Calculated properties

Formula  Symmetry  Case  Theory  E_surf [J m-2]
MoGa2  Cmcm  (131) surface  r2SCAN  1.82